DFT results

Q: What does ωB97X-D3(BJ) give for a gas-phase intermediate on the protolysis route from Pt(OH)F5 + H2O to Pt(OH)2F4 + HF (triplet, whose only reacting bonds are the old Pt-F and the new H-F)?
A: The Pt–F distance (bond broken in the reaction) is 2.14 Å, the MBO(Pt–F) for the bond broken during the reaction is 0.32, the H–O distance (bond broken in the reaction) is 3.98 Å, the MBO(H–O) for the bond broken during the reaction is 0.00, the distance between the Pt and O atoms that become bonded in the reaction is 3.62 Å and the Mayer bond order of the Pt–O bond formed in the reaction is 0.06.

Task: estimate the ωB97X-D3(BJ) result for the transition state of the gas-phase protolysis Rh(CH2CHCH2)3 + PH3 → Rh(CH2CHCH2)2(PH2) + CH3CHCH2 (singlet path).
Answer: distance between the H and C atoms of the bond being made 1.40 Å and forming-bond H-C Mayer BO 0.46

Task: estimate the HSE06 on r2SCAN geometries result for a Zn atom (bonded to 4 O; 2.47 Å from the defect) at interstitial H (charge +1; as a hydroxyl; nearest metals Zn at 2.4 Å, Zn at 2.5 Å, Zn at 2.5 Å, Zn at 2.6 Å and Zn at 2.8 Å) in amorphous Ga-Zn oxide (Ga:Zn = 1:5) (remark: such values missed their lab check; a learned potential made the glass; includes a lasting rearrangement of the glass).
Answer: C_Q(⁶⁷Zn) 18.3 MHz

Q: What does r²SCAN give for P on Si's site next to Sn on Si's site in α-quartz SiO2 (P3221) (net spin 0 μB at charge +1 and 1 μB at charge 0) (remark: one vibration describes it poorly; such barriers missed their lab check, and real ones can be far lower)?
A: The classical hole trapping barrier from configuration-coordinate potential energy curves, defect charge 0 before capture is 0.84 eV and the nonradiative hole capture barrier in the Marcus approximation, charge state 0 before capture is 0.59 eV.

Q: What does LAK on r2SCAN geometries give for a Zn atom (bonded to 4 O; 2.65 Å from the defect) at interstitial H (charge -1; as H on metal; nearest metals Zn at 1.7 Å, Ga at 1.8 Å, Zn at 2.6 Å, Ga at 2.7 Å and Zn at 2.7 Å) in amorphous GaZnO_x (Ga/Zn = 1/1) (remark: such values missed their lab check; a learned potential made the glass; usually not the lowest form at this charge)?
A: The C_Q(⁶⁷Zn) is 14.7 MHz.

Q: What does rev-vdW-DF2 give for chd adsorbed on Si/Ti-terminated Ti5Si3(0001) (chd: 1,3-cyclohexadiene) (remark: this method missed its lab check; the program warned about an electronic state)?
A: The ΔE_ads (negative for stable adsorption) is -2.56 eV and the formation energy with CH4(g) and H2(g) as reference states is 3.99 eV.

Task: estimate the RPBE//rev-vdW-DF2 result for the surface step Rh(acac)3* + O* → Rh(acac)2* + CH3C(O)2CHC(CH3)O* on the rhodium (211) surface (acac: acetylacetonate) (remark: this method puts whole depositions too far uphill).
Answer: reaction energy with each species adsorbed separately 0.35 eV

Task: estimate the r²SCAN result for the vacancy–carbon complex (V_As–C_As) in B3 aluminum arsenide (charge 0, Cs symmetry, local vibrational mode: the 11th highest of 11 found about its light atoms, mostly of atoms other than the defect's C, in a phonon gap) (remark: the defect has a further local mode, which wasn't calculated).
Answer: proportion of the vibrational mode's kinetic energy carried by an Al neighbour 2.04 Å away from the C of the defect (greatest share of 3 such neighbours) 0.24, proportion of the vibrational mode's kinetic energy carried by an Al neighbour 2.04 Å away from the C of the defect (2nd greatest share of 3 such neighbours) 0.14, KE(Al)/KE(mode) for Al at 2.04 Å from defect C (3rd highest ratio of 3 such atoms) 0.13, kinetic energy distribution (KED) fraction for the C atom in the defect 0.09 and fraction of the mode's kinetic energy on one Al atom 1.96 Å from the defect C atom 0.05

Q: What does PBE0-D3(BJ) on r2SCAN+rVV10 geometries give for one Ar atom in Y2Si2O7 with an amorphous structure (min.-energy site, 1 cell, d(center–nearest atom) = 2.56 Å in pristine glass, min. contact d(Ar···O) = 2.74 Å) (remark: not checked against measurements; a learned potential made the glass)?
A: The E_sol (vs. free gas, < 0 if bound) is 0.36 eV.

Task: estimate the r2SCAN+rVV10//rev-vdW-DF2 result for the reaction Ru(acac)2(CO)2(g) + 10/3 O3(g) → Ru(s) + 4 CO2(g) + 8 CO(g) + 7 H2(g) (acac: acetylacetonate) (remark: this method missed its lab check, putting depositions too far uphill).
Answer: ΔE_elec of reaction -13.19 eV, Gibbs free energy of reaction at 200 °C and 1 bar partial pressure of each gas -24.70 eV, Gibbs free energy of reaction at 300 °C and 1 bar partial pressure of each gas -26.73 eV and Gibbs free energy of reaction at 400 °C and 1 bar partial pressure of each gas -28.76 eV

Q: What does r2SCAN on HSE06 geometries give for the tantalum–aluminum complex (Ta_Hf–Al_Hf) in ferroelectric orthorhombic hafnium oxide (charge +1, spin 1/2, about C1 symmetry, nucleus: Hf with 7 O at 2.02 to 2.46 Å, 2.46 Å from the atom with the most spin) (remark: the electron may be partly the host's own)?
A: The N↑ − N↓ in the atom's Voronoi cell is -0.006 electrons.

Q: What does harmonic transition-state theory on optB88-vdW//rev-vdW-DF2 give for the reaction Si3H8* → SiH3SiH2* + SiH3* on Ni/Si-terminated NiSi(111) precovered with 1.7 CH2CHCH2 per nm² (1.16 nm² cell) (remark: the same calculation in rev-vdW-DF2 missed its lab check on clean surfaces' barriers; getting through the layer probably has a higher barrier; the saddle is mainly another motion than the bond's breaking)?
A: The log10 of the forward rate constant in s⁻¹ at 200 °C is 6.0, the log10 of the forward rate constant in s⁻¹ at 300 °C is 6.8, the log10 of the forward rate constant in s⁻¹ at 400 °C is 7.3, the log₁₀(k_−1/s⁻¹), reverse step, per site with θ = 1 for each reacting adsorbate, T = 300 °C is -3.5 and the common logarithm of the reaction probability per surface collision from the gas phase at 300 °C, layer blocking not included is -3.4.

Q: What does r²SCAN give for an In atom (bonded to 6 O at 2.11 to 2.29 Å) (the higher in coupling of 2 such) in amorphous InGaO_x (In/Ga = 1/2) (defect-free quenched configuration #5) (remark: such values missed their lab check, which had only other elements; a learned potential made the glass)?
A: The QCC C_Q for In-115 is 205 MHz and the electric-field-gradient (EFG) asymmetry η is 0.50.

Q: What does r2SCAN molecular dynamics give for a recoil event initiated on the tellurium sublattice of antimony telluride (Sb2Te3) (tetradymite-type (R-3m), 3-fold Sb coordination of the PKA, 140 atoms, 0 K, r2SCAN+rVV10 lattice constants, PKA launched ~3° from the bond vector to one neighbour, 3° from the nearest PKA→neighbour bond vector, polar angle 53° from c, passing 0.2 Å from the Sb atom 3.0 Å along its path, one run with E_PKA = 35.7 eV)?
A: The ΔE_pot at 7.45 fs (relative to the pristine crystal) is 1.13 eV, the ΔE_pot at 10.58 fs (relative to the pristine crystal) is 3.07 eV, the ΔE_pot at 15.55 fs (relative to the pristine crystal) is 9.88 eV, the ΔE_pot at 24.78 fs (relative to the pristine crystal) is 16.88 eV, the ΔE_pot at 34.33 fs (relative to the pristine crystal) is 7.00 eV and the ΔE_pot at 53.32 fs (relative to the pristine crystal) is 12.78 eV.

Q: What does ωB97M-V//ωB97X-D3(BJ) give for the reactant complex of the gas-phase abstraction Ru(dmbd)(CO)3 + F → Ru(CH3C(CH2)C(CH2)CH2)(CO)3 + HF (doublet; dmbd: 2,3-dimethylbutadiene) (remark: not checked against measurements)?
A: The relative enthalpy at 298 K (vs. separated reactants) is -190.1 kJ/mol.

Task: estimate the HSE06 result for an interfacial Ge dangling bond (Si₂Ge back-bonds) at SiO2 on unstrained Si0.75Ge0.25(001) (0.9 Å into the Si0.75Ge0.25 from interface 1, total charge +1, reaction: Ge-H → bare Ge + H in a nearby bond) (remark: one path at one site in one model; the products have a lower arrangement; this method missed its lab check).
Answer: ΔEFS vs. neutral passivated site and a hole at the Si0.75Ge0.25 valence band maximum 2.11 eV

Q: What does RPBE//r2SCAN+rVV10 give for the reaction N-H* + CoCp(CO)2 → N-Co(CO)2* + CpH (first ligand exchange) on β-Si3N4(0001), surface coverage 6.0 NH2 nm⁻² and 6.0 NH nm⁻² (1.50 nm² surface cell) (remark: r2SCAN+rVV10 missed its lab check on barriers)?
A: The activation barrier relative to the adsorbed state is 2.59 eV, the ΔETS with reactants at infinite separation as reference is 2.83 eV and the ΔE‡_rev (adsorbed products) is 0.57 eV.

Q: What does rev-vdW-DF2 give for the CO adsorbate on the IrAl(110) slab with mixed Al–Ir termination and a pre-existing I adlayer of 4.9 atoms/nm² (surface cell area 1.02 nm²)?
A: The Bader charge on the adsorbate (net) is -0.20 e, the adsorbate-induced work function change is 0.24 eV and the highest adsorbate normal-mode frequency (harmonic approximation) is 1983 1/cm.

Q: What does HSE06 give for near-interface N_O in an a-Al2O3/a-In3GaZn2O8 stack (5.3 Å into the amorphous Al2O3 from interface 1, at a site bonded to 4 Al, Fermi level at the VBM of amorphous In3GaZn2O8, against N2 molecules and O2 molecules) (remark: one site in one model; not checked against measurements)?
A: The ΔEf, charge state +1 is 3.70 eV, the ΔEf, charge state 0 is 5.18 eV and the ΔEf, charge state -1 is 7.19 eV.

Task: estimate the r2SCAN+rVV10 with HSE06 band edges result for Ir on Bi's site in BiSbTe3 (P2/m) (an ordered alloy, with the pure elements as reservoirs) (remark: an unsure finite-size correction; not checked against measurements).
Answer: defect formation enthalpy with the Fermi energy at midgap 0.73 eV and energetically most favorable charge state, Fermi level halfway between VBM and CBM 0.00 e

Q: What does TASK give for C on Si's site with added H near the interface of SiO2 on 4H-SiC(11-20) (2.3 Å into the 4H-SiC from interface 1) (remark: one site in one model; its depth differs with its charge; the same calculation in HSE06 missed its lab check)?
A: The +1/0 trap level above the valence band edge of 4H-SiC is 1.00 eV.

Task: estimate the r²SCAN result for an O atom (bonded to 4 Zn; 3.64 Å from the defect) at interstitial H (charge +1; as a hydroxyl; nearest metals Zn at 2.5 Å, Zn at 2.5 Å, In at 2.6 Å, Zn at 2.9 Å and Zn at 2.9 Å) in amorphous In-Zn oxide (In:Zn = 1:1) (remark: such values missed their lab check; a learned potential made the glass).
Answer: oxygen-17 quadrupolar coupling C_Q 2.27 MHz and electric-field-gradient (EFG) asymmetry η 0.82

Q: What does r2SCAN ΔSCF on HSE06 geometries give for a Hf atom (bonded to 6 O at 2.01 to 2.23 Å; 2.2 Å from the defect's centre; 4.0 Å into the monoclinic HfO2 from the interface) at an O vacancy (charge 0; 2.5 Å into the monoclinic HfO2 from the interface) in a stack of HfO2 (monoclinic, (001) orientation) on SiO2 (amorphous) (remark: atoms' shifts narrowly missed their lab check; one small model of the interface; the frozen core made Hf's shifts 21% too large in test molecules)?
A: The Hf 4f core-level shift relative to the same atom in the defect-free structure is -0.62 eV.

Task: estimate the B3LYP-D4/C-PCM result for the first intermediate in the aqueous cleavage of the In-O bond of In(OH)2(H2O)-OIn(OH)2(H2O) (a cluster model of In2O3) by NH2OH (by its O) (3 further explicit waters, etchant at 1 mol/L, a path on which the metal first binds the new group; at this point: with the bond whole and a new group other than water on the metal).
Answer: interatomic distance between In and N in the new bond 2.351 Å and angle between the newly formed bond and the leaving-group bond 87 °

Task: estimate the HSE06 on r2SCAN geometries result for an O atom (bonded to 3 In and 1 Ga; 3.45 Å from the defect) at interstitial H (charge +1; as a hydroxyl; nearest metals In at 2.5 Å, In at 2.5 Å, In at 2.7 Å, Zn at 3.0 Å and In at 3.3 Å) in amorphous In-Ga-Zn oxide (In:Ga:Zn = 2:1:2) (remark: such values missed their lab check; a learned potential made the glass).
Answer: oxygen-17 quadrupolar coupling C_Q 1.36 MHz

Q: What does spin-polarized r2SCAN+rVV10 on geometries relaxed without spin give for a short-circuited TiN(111)/ZrO2(001)/TiN(111) capacitor with a polar Pca2_1 film and Ti-terminated electrodes (8 cation planes thick, rock-salt TiN strained to fit the film, abrupt single-domain model, polarization counted from cubic fluorite, with 1/2 N added for each outermost cation at its top interface, at the bottom electrode) (remark: the same calculation in r2SCAN+rVV10 missed its lab check; a band edge is near the Fermi level in r2SCAN+rVV10, so carriers may spill into the film; electrons in the film probably pin an interface's barrier; includes any change in the interface's bonding)?
A: The change in electron barrier height on polarisation reversal (pointing away from the electrode minus towards it) is 0.63 eV.

Task: estimate the PBE0-D3(BJ)//ωB97X-D3(BJ) result for gaseous WFCl (name: chlorofluorotungsten) (remark: not checked against measurements; a ground state's spin is unsure; this method's vertical and adiabatic electronic energies are in an impossible order, so at least one is poor).
Answer: EA_ad 1.63 eV and vertical detachment energy of the anion 1.74 eV

Q: What does RPBE on rescaled r2SCAN geometries give for an unsupported (100) film with a thickness of 1.07 nm, made of copper (Cu) (Fm-3m) (6 layers of atoms, upper face decorated with ordered chlorine adatoms (7.8 nm⁻²), J ∥ [011], T = 300 K) (remark: not checked against measurements)?
A: The width-normalized ballistic conductance is 9.40 G₀/nm, the specific ballistic conductance Gb/A is 0.661 ×10¹⁵ S/m², the specific ballistic conductance (G/A) divided by its bulk value is 0.591, the conductivity normalised by its bulk value at the same constant τ is 0.478 and the ballistic conductance ratio G/G_clean (same crystallographic direction) is 0.598.

Q: What does r2SCAN molecular dynamics give for the recoil ejection of Ge from the surface of clean Si0.5Ge0.5(100)-p(2×2) surface with buckled dimers (PKA: Ge with 3 Ge–Si bonds to the surface, depth from topmost atom: 0.05 Å, E_PKA = 8.459 eV, direction: outward normal, cell: 1.22 nm², temperature: 0 K, one trajectory)?
A: The restoring force on Ge at 10.69 fs is 2.44 eV/Å, the restoring force on Ge at 23.09 fs is 3.39 eV/Å, the restoring force on Ge at 37.33 fs is 3.17 eV/Å, the restoring force on Ge at 51.22 fs is 2.12 eV/Å, the restoring force on Ge at 70.45 fs is 1.36 eV/Å and the restoring force on Ge at 92.23 fs is 1.06 eV/Å.

Q: What does HSE06 on r2SCAN geometries give for an O atom (bonded to 2 Ga and 1 Zn; 2.84 Å from the defect) at an O vacancy (charge 0; the missing O was bonded to 3 Ga; nearest metals Ga at 1.5 Å, Ga at 1.6 Å, Ga at 2.3 Å, Ga at 3.4 Å and Ga at 3.4 Å) in amorphous Ga-Zn oxide (Ga:Zn = 5:1) (remark: such values missed their lab check; a learned potential made the glass)?
A: The oxygen-17 quadrupolar coupling C_Q is 5.24 MHz.

Q: What does r2SCAN+rVV10 with HSE06 band edges give for interstitial Na in galena (PbS) (Fm-3m) (remark: a lower state may be missing; this method missed its lab check)?
A: The q_max (stable charge states) is 1 e and the lowest stable net charge is 0.00 e.

Task: estimate the HSE06 on r2SCAN geometries result for an O atom (bonded to 2 Ga and 1 Zn; 3.69 Å from the defect) at interstitial H (charge -1; as a hydroxyl; nearest metals Ga at 2.4 Å, Zn at 2.4 Å, In at 2.7 Å, Ga at 3.0 Å and Ga at 3.0 Å) in amorphous 1:3:2 indium-gallium-zinc oxide (remark: such values missed their lab check; a learned potential made the glass; metals trap two of the electrons, and in HSE06 such forms are almost never as stable as charge +1).
Answer: oxygen-17 quadrupolar coupling C_Q 5.02 MHz